DFT results

interstitial O at the coincidence interface of B20 CoSi(001) with O-terminated α-quartz SiO2(0001) (area per solute 1.54 nm², supercell with 8:7 surface cells, rotation angle 0°, in-plane strains in SiO2 of 2.9% and 1.8%) was studied in r2SCAN (remark: not checked against measurements; an idealized interface, with no sites tried inside the SiO2; the partner has distorted; may not be fully relaxed; the host has moments that may be an artifact; the interface was relaxed in a higher electronic state; the conductor would break within itself first; the fracture surfaces are metastable; the bare oxygen-rich face may have a lower form), where its free-surface segregation energy from an interstitial site in bulk CoSi (negative if bound), solute on the CoSi fracture surface equals -4.62 eV.
Me-amd transfer from adsorbed Al(CH3CH(CH2)CH3)2(Me-amd) to the Al/Co-terminated CoAl(110) surface (leaving adsorbed Al(CH3CH(CH2)CH3)2) (Me-amd: N,N'-dimethylacetamidinate) was studied in r²SCAN+rVV10//rev-vdW-DF2 (remark: this method puts whole depositions too far uphill; the program warned about an electronic state; the slab's lower magnetic state isn't used), where its reaction energy for separately adsorbed reactants and products equals -0.45 eV.
An interstitial ruthenium atom (Ru_i) in 2H-molybdenum diselenide was studied in DD-RSH-CAM (remark: a lower state may be missing; this method missed its lab check on levels), where its E_ZPL (electron capture, initial charge +1) equals 0.71 eV, its Franck–Condon relaxation energy on electron trapping by the +1 charge state equals 0.09 eV, its average vibrational quantum for electron capture by a centre of charge +1 equals 26 meV, its lower limit of the Huang-Rhys parameter for electron capture at q = +1 equals 3.6, its classical electron capture barrier ΔE_b (initial charge +1) equals 1.00 eV and its peak emission energy E_em for electron capture at charge +1 (if radiative) equals 0.61 eV.
Within HSE06 (relaxed in HSE06), a substitutional nitrogen impurity (N_O) in amorphous In-Ga-Zn-O of composition In:Ga:Zn = 1:4:1 (O site with Ga–O = 1.82 Å, Zn–O = 1.96 Å and In–O = 2.08 Å before defect formation) (remark: a learned potential made the glass; not checked against measurements, and a related check on crystals missed; one site in one model) is found to have an effective two-electron correlation energy (U_eff) of 0.95 eV.
The 11 non-hydroxyl O atoms (those within 4 Å of the defect) at interstitial H (charge -1; as a hydroxyl; nearest metals Zn at 2.3 Å, Ga at 2.3 Å, Zn at 2.6 Å, Zn at 2.7 Å and In at 2.7 Å) in amorphous In-Ga-Zn oxide (In:Ga:Zn = 4:2:3) was studied in r2SCAN (remark: not checked against measurements; a learned potential made the glass; metals trap two of the electrons, and in HSE06 such forms are almost never as stable as charge +1; without the cell's charged background, about 0.2 eV higher per unit of positive charge), where its average initial-state O 1s core-level binding energy shift relative to the same atoms in the defect-free structure equals -0.16 eV.
MoO(N(CH3)2) on the (111) surface of molybdenum was studied in r²SCAN+rVV10//rev-vdW-DF2 (remark: the same calculation in rev-vdW-DF2 missed its lab check), where its formation energy w.r.t. Mo(s) + CH4(g) + NH3(g) + H2O(g) + H2(g) equals -1.08 eV.
the gas-phase dissociation AlCl3(py)⁻ → AlCl3⁻ + pyridine (py: pyridine) was studied in ωB97M-V//ωB97X-D3(BJ) (remark: not checked against measurements), where its D(0 K) equals 1.88 eV.
Within r2SCAN, the 12 O atoms (those within 4 Å of the defect) at an O vacancy (charge 0; the missing O was bonded to 1 In, 1 Ga and 2 Zn; nearest metals Zn at 1.6 Å, In at 1.9 Å, Zn at 2.3 Å, Ga at 2.5 Å and Zn at 3.2 Å) in amorphous In-Ga-Zn-O (In:Ga:Zn = 1:1:2) (remark: not checked against measurements; a learned potential made the glass; it may ionize in a larger cell; includes a lasting rearrangement of the glass) is found to have an average initial-state O 1s core-level binding energy shift relative to the same atoms in the defect-free structure of -0.06 eV.
Within r2SCAN, an O atom (bonded to 2 In and 1 Zn; 1.97 Å from the defect) at interstitial H (charge -1; as a hydroxyl; nearest metals Zn at 2.3 Å, Zn at 2.6 Å, In at 2.9 Å, In at 3.0 Å and In at 3.3 Å) in low-density amorphous InGaZnO4 (5.24 g/cm³) (remark: such values missed their lab check; a learned potential made the glass; metals trap two of the electrons, and in HSE06 such forms are almost never as stable as charge +1) is found to have a ¹⁷O QCC (C_Q) of 3.05 MHz and a quadrupole asymmetry parameter η of 0.13.
An interstitial manganese atom (Mn_i) in magnesium oxide was studied in r2SCAN (remark: the guest may have taken a host atom's site), where its nearest-neighbor Mn-O distance (charge state +4) equals 1.83 Å.
Within optB88-vdW//r²SCAN+rVV10, the reaction O-H* + Hf(OtBu)4 → O-Hf(OtBu)3* + tBuOH (Hf(OtBu)4 = tetrakis(tert-butoxo)hafnium) at a full inhibitor layer of butanethiol (bound by BuSH + OH* → C4H9S* + H2O; 3.3 per nm²), less one molecule per cell, on amorphous HfO2 surface with an OH density of 6.7 nm⁻² (1.19 nm² surface unit cell) (remark: not checked against measurements; one patch of a glass that a learned potential made; the separated products may be too high) is found to have a reaction energy from the separated reactants to the separated products of -0.93 eV.
WSi2 (I4/mmm) (C11b structure, in tension along [110], other stresses relaxed) was studied in RPBE (remark: not checked against measurements; in r2SCAN an instability sets in before the peak), where its engineering strain at the peak of the tensile stress–strain curve equals 22.5 %.
Within HSE06, La on Hf's site in HfZrO4 (Pc) (polar orthorhombic phase, Hf and Zr in alternate (001) planes, charge +1, spin 1, about C1 symmetry, nucleus: Hf with 7 O at 2.01 to 2.24 Å, 2.2 Å from the atom with the most spin) (remark: a lower, rearranged state exists; the defect's images may have set the spin's place) is found to have a Voronoi atomic spin population ρ of -0.018 electrons, an integrated s spin density inside the atomic PAW sphere of -0.001 electrons, a net p-electron spin within the atom's projector augmented-wave sphere of -0.001 electrons and a d-orbital spin population in the atom's PAW sphere of -0.018 electrons.
B at the Rh/TiN coincidence phase boundary with (111) planes facing each other and N-terminated TiN (area per solute 1.00 nm², supercell with 16:13 surface cells, rotation angle 13.9°, in-plane strains in TiN of -0.4% and -0.4%) was studied in PBEsol (remark: not checked against measurements; an idealized interface, with no sites tried inside the TiN), where its min E_seg vs. interstitial solute in bulk Rh (E_seg < 0: segregation favored) equals -0.24 eV.
The reaction O-H* + InCl3 → O-InCl2* + HCl (first ligand exchange) on hydroxylated rutile-phase SnO2(110) bearing 4.7 terminal and 4.7 bridging OH groups per nm² (surface cell area 1.29 nm²) was studied in ωB97M-V//r²SCAN+rVV10 (remark: not checked against measurements; sensitive to the slab's thickness), where its binding energy before reaction (negative if bound) equals -1.86 eV and its reaction energy for the lowest-energy site found, between separated reactants and separated products equals -0.75 eV.
An aluminum monovacancy (V_Al) in α-alumina (charge +3, spin 2, about C1 symmetry, nucleus: O with 3 Al at 1.88 to 1.96 Å, with the most spin, mean of 3 alike) was studied in HSE06 (remark: a lower, rearranged state exists; the state is in doubt; the ground state is unsure), where its a_iso(¹⁷O) equals -13.4 MHz, its anisotropic part b of the ¹⁷O hyperfine interaction (A∥ = a_iso + 2b) equals -30.4 MHz, its e²qQ/h for ¹⁷O equals -13.0 MHz, its η equals 0.19, its Voronoi atomic spin population ρ equals 0.799 electrons and its integrated s spin density inside the atomic PAW sphere equals 0.013 electrons.
Within dielectric-dependent range-separated hybrid r²SCAN, adjacent Se vacancies in the same plane of free-standing monolayer 1T-SnSe2 is found to have a maximum stable charge state of 2 e and a stable charge state, min. of -1 e.
the initial intermediate in aqueous-phase Si–Ge bond breaking by HF in the Si(GeH3)(OH)2–GeH3 cluster model of SiGe (3 further explicit waters, etchant at 1 mol/L, associative path; at this point: adduct) was studied in ωB97M-V/SMD//B3LYP-D4, where its WBI of the Si–Ge bond to the leaving group equals 0.89, its intrinsic atomic orbital (IAO) charge on the Si center equals 1.23 e, its intrinsic atomic orbital (IAO) charge of the departing germanium equals 0.13 e and its new-bond Si–F Wiberg index equals 0.42.
the reaction Ir(EtCp)(cod)* → Ir(cod)* + (EtCp)* on Ir(111) precovered with 3.7 NH per nm² (1.61 nm² cell, cod: 1,5-cyclooctadiene) was studied in RPBE//rev-vdW-DF2 (remark: the search may have missed a lower arrangement of the layer; the saddle is mainly another motion than the bond's breaking; the reactant is unbound in this method, so this means little), where its activation energy from the adsorbed reactant equals 2.00 eV.
the aqueous cleavage of the Si-O bond of Si(OSi(OH)3)2(OH)-OSi(OH)3 (a cluster model of SiO2) by water (neat H₂O, associative path, 3 added explicit H₂O) was studied in LC-ωPBE-D3(BJ)/SMD//B3LYP-D4 (remark: this method missed its lab check), where its ΔG(separated reactants → reactant complex) at 25 °C equals 0.5 kJ/mol, its relative Gibbs energy of the intermediate adduct (25 °C, separated reactants taken as zero) equals 70.7 kJ/mol, its free energy of the second transition state (Si–O bond breaking and hydrogen transfer) with respect to the isolated reactants at 25 °C equals 81.4 kJ/mol and its relative Gibbs energy of the post-reaction complex (25 °C, separated reactants as zero) equals 24.3 kJ/mol.
Within a collision-limit estimate on ωB97M-V//PBE0-D3(BJ), the gas-phase reaction Si(NMe2)3(OSiH3) → Si(NMe2)3 + OSiH3 (remark: not checked against measurements) is found to have an upper limit of log10 k∞ (k∞ in s⁻¹) at 200 °C of -45.4, an upper limit of log10 k∞ (k∞ in s⁻¹) at 300 °C of -34.1 and an upper limit of log10 k∞ (k∞ in s⁻¹) at 400 °C of -26.1.
the gas-phase reaction HfEt4 + H2O → HfEt3(OH) + C2H6 was studied in ωB97M-V//PBE0-D3(BJ) (remark: not checked against measurements; the reactants first form a complex; the barrier from the reactants' complex may be much higher), where its ΔH^‡ at 298 K for one step, referenced to isolated reactants equals -21.9 kJ/mol, its Δ‡G (one step, 298 K, 1 bar, from separated reactants) equals 31 kJ/mol, its Δ‡G (one step, 500 K, 1 bar, from separated reactants) equals 66 kJ/mol and its Δ‡G (one step, 700 K, 1 bar, from separated reactants) equals 99 kJ/mol.
Within PBEsol, tin-doped ZrO2, antipolar orthorhombic phase (Pbca), dopant concentration 12.5% of cation sites (cell and ions relaxed to zero stress, single Zr28Sn4O64 SQS cell) (remark: not checked against measurements) is found to have a short lattice constant of the pseudocubic cell of 5.022 Å, a b_pc (a_pc ≤ b_pc ≤ c_pc) of 5.072 Å and a longest pseudocubic lattice parameter of 5.243 Å.
Within r2SCAN, chromium replacing aluminum at the fault corresponding to the peak of the [001](110) GSFE curve of cubic ruthenium aluminide (Pm-3m) (remark: this method probably overstates the magnetism) is found to have a magnetic moment of the chromium atom on the lattice site closest to the fault of 0.19 μB and a local magnetic moment on Cr in the bulk-like region away from the fault of 0.01 μB.
Within optB88-vdW//r²SCAN+rVV10, a full inhibitor layer of 1,2-ethanedithiol (bound by ethanedithiol → C2H5S2* + ½ H2) on Ru (0001), bare (1.57 nm² periodic slab, molecular surface concentration 3.2 nm⁻²) (remark: r2SCAN+rVV10 missed its lab check on layers' densities and losses) is found to have a reaction energy per molecule, averaged over the layer of -2.94 eV and a reaction energy for re-adsorption of the most weakly bound molecule of -2.73 eV.
CH2CH on C-precovered Rh(111) (4.0 C/nm²) (1.01 nm² surface supercell) was studied in r²SCAN+rVV10//rev-vdW-DF2 (remark: the same calculation in rev-vdW-DF2 missed its lab check on clean surfaces; the slab's lower magnetic state isn't used), where its formation energy with CH4(g) and H2(g) as reference states equals 1.95 eV and its weakening of adsorption relative to the clean surface (positive if weaker) equals 0.36 eV.
A Zn atom (neighbours O at 1.91, 1.97 and 2.00 Å; nearest metal Zn at 2.86 Å; 2.16 Å from the defect) at an O vacancy (charge +1; the missing O was bonded to 1 In, 1 Ga and 2 Zn; nearest metals Ga at 1.8 Å, Zn at 2.2 Å, Zn at 2.3 Å, In at 2.5 Å and Zn at 3.5 Å) in amorphous In-Ga-Zn-O (In:Ga:Zn = 2:1:3) was studied in HSE06 on r²SCAN geometries (remark: not checked against measurements; a learned potential made the glass; the isotropic part lacks core polarization; this form is never the stable one in HSE06), where its A_iso(⁶⁷Zn) equals 26.2 MHz, its ⁶⁷Zn hyperfine tensor eigenvalue closest to zero equals 23.0 MHz, its zinc-67 principal hyperfine parameter A of intermediate magnitude equals 23.8 MHz and its largest-magnitude principal value of the ⁶⁷Zn hyperfine tensor equals 31.8 MHz.
One Xe atom in organosilicate glass (SiCOH) with CH2 as a quarter of its bridges (modelled as Si32C16O48H32) was studied in transition-state theory on PBE0-D3(BJ) on r²SCAN+rVV10 geometries (remark: not checked against measurements; the glass is a bond-switching model; uncertain by an order of magnitude or more; a real film may be far more permeable), where its log10 permeability in mol/(m s Pa) at 200 °C (dilute-gas limit, median of 5 cells) equals -28.9 and its log10 permeability in mol/(m s Pa) at 400 °C (dilute-gas limit, median of 5 cells) equals -24.5.
a single gas-phase pair of neutral B and Re atoms (lowest electronic state obtained, classical binary collision, repulsive part of the potential only, energy in the centre-of-mass frame) was studied in scalar-relativistic MP2 (remark: not checked against measurements), where its MTCS at 100 eV equals 2.52 Å², its MTCS at 300 eV equals 1.48 Å², its MTCS at 1000 eV equals 0.715 Å² and its MTCS at 3000 eV equals 0.327 Å².
The vacancy–lithium complex (V_Si–Li_i) in silicon (net magnetization 2 μB (q = +1), 3 μB (q = 0)) was studied in DD-r²SCAN (remark: the spin is unsure; such values missed their lab check), where its emission FWHM at 0 K for electron capture in charge state +1 equals 0.13 eV.
Within r²SCAN+rVV10, O-deficient, Lu-doped monoclinic Hf0.5Zr0.5O2 (P21/c), 12.5% of cation sites holding Lu and 3.12% of O sites empty for charge neutrality (cell and ions relaxed to zero stress, single Hf14Zr14Lu4O62 SQS cell) (remark: not checked against measurements) is found to have an ε_∞ (mean) of 4.57.
the electron-attachment-induced fragmentation of vapor-phase SiHFBr into SiHBr⁻ and neutral F was studied in CCSD(T)//ωB97X-D3(BJ) (remark: not checked against measurements), where its reaction threshold energy from thermochemistry at 0 K equals 3.77 eV.